formula & symmetry & system & method & remark & result & measured \\
\hline
Al2NP & No. 115 & - & PET-OMAD-S (machine-learned potential) & - & stiffness matrix element C44 77.85 GPa & - \\
Zn2ScAl3O8 & R-3m & - & SevenNet-0 (machine-learned potential) & - & stiffness matrix element C44 68.97 GPa & - \\
B2SbAs & P-4m2 & - & PET-OMat-S (machine-learned potential) & - & stiffness matrix element C44 109.0 GPa; polycrystalline Poisson's ratio ν (Hill average) 0.164; Vickers hardness HV from an empirical formula 14.06 GPa; longitudinal sound speed in the polycrystalline material 6.424 km/s; isotropic aggregate VS 4.074 km/s; ΘD (elastic) 527.7 K & - \\
MgCdZn6S8 & P-42m & - & SevenNet-0 (machine-learned potential) & - & stiffness matrix element C44 36.69 GPa; polycrystalline Poisson's ratio ν (Hill average) 0.321; longitudinal sound speed in the polycrystalline material 5.165 km/s; isotropic aggregate VS 2.652 km/s; ΘD (elastic) 319.0 K & - \\
Na2CoFeO4 & No. 164 & - & SevenNet-0 (machine-learned potential) & - & stiffness matrix element C44 23.96 GPa; polycrystalline Poisson's ratio ν (Hill average) 0.325; longitudinal sound speed in the polycrystalline material 5.793 km/s; isotropic aggregate VS 2.952 km/s; ΘD (elastic) 444.1 K & - \\
Pb2SnSe3 & P-3m1 & - & DFT (PBEsol) & doubtful & stiffness matrix element C44 49.64 GPa; polycrystalline Poisson's ratio ν (Hill average) 0.260; longitudinal sound speed in the polycrystalline material 3.534 km/s; isotropic aggregate VS 2.012 km/s; ΘD (elastic) 220.1 K & - \\
Fe3Ni2Co3Ga2 & P4mm & - & MACE-MPA-0 (machine-learned potential) & - & stiffness matrix element C44 120.5 GPa & - \\
hexagonal close-packed ruthenium & - & - & GFN1-xTB (tight binding) & - & stiffness matrix element C44 133.3 GPa; polycrystalline Poisson's ratio ν (Hill average) 0.224; longitudinal sound speed in the polycrystalline material 5.873 km/s; isotropic aggregate VS 3.504 km/s; ΘD (elastic) 478.4 K & C44 = 189.2 GPa (hexagonal, single crystal, 293 K, ultrasonic), Poisson's ratio = 0.251 (hcp), longitudinal speed of sound = 6.53 km/s, transverse speed of sound = 3740 m/s, or 3.74 km/s (hcp), Debye temperature = 600 K (hexagonal, approximate) \\
B2 NiAl & Pm-3m & - & DFT (PBEsol) & - & stiffness matrix element C44 127.8 GPa; polycrystalline Poisson's ratio ν (Hill average) 0.305; longitudinal sound speed in the polycrystalline material 6.781 km/s; isotropic aggregate VS 3.590 km/s; ΘD (elastic) 525.0 K & C44 = 112 GPa (B2, single crystal, 298 K), Poisson's ratio = 0.31 (CsCl type (B2)) \\
germanium carbide & No. 216 & at the lattice parameters of SiC & DFT (PBEsol) & - & stiffness matrix element C44 233.5 GPa; polycrystalline Poisson's ratio ν (Hill average) 0.274; longitudinal sound speed in the polycrystalline material 8.993 km/s; isotropic aggregate VS 5.016 km/s; ΘD (elastic) 763.2 K & - \\
Ti4Co5Pt & No. 123 & - & SevenNet-l3i5 (machine-learned potential) & - & stiffness matrix element C44 45.05 GPa; polycrystalline Poisson's ratio ν (Hill average) 0.398 & - \\
TiMoCN & No. 160 & - & MACE-MPA-0 (machine-learned potential) & - & stiffness matrix element C44 97.87 GPa & - \\
tantalum carbide & No. 189 & - & PET-OMat-S (machine-learned potential) & - & stiffness matrix element C44 130.7 GPa & - \\
ilmenite-type magnesium metastannate & No. 148 & - & rigid-ion Morse (force field) & - & stiffness matrix element C44 53.92 GPa; polycrystalline Poisson's ratio ν (Hill average) 0.301; longitudinal sound speed in the polycrystalline material 6.607 km/s; isotropic aggregate VS 3.526 km/s; ΘD (elastic) 520.2 K & - \\
YLuO3 & P3m1 & - & SevenNet-l3i5 (machine-learned potential) & - & stiffness matrix element C44 75.42 GPa; polycrystalline Poisson's ratio ν (Hill average) 0.387; longitudinal sound speed in the polycrystalline material 4.970 km/s; isotropic aggregate VS 2.133 km/s; ΘD (elastic) 302.6 K & - \\
In2NP & No. 115 & - & vdW-DF-C09 & - & stiffness matrix element C44 40.14 GPa; polycrystalline Poisson's ratio ν (Hill average) 0.329; Vickers hardness HV from an empirical formula 4.948 GPa; longitudinal sound speed in the polycrystalline material 4.814 km/s; isotropic aggregate VS 2.432 km/s; ΘD (elastic) 296.2 K & - \\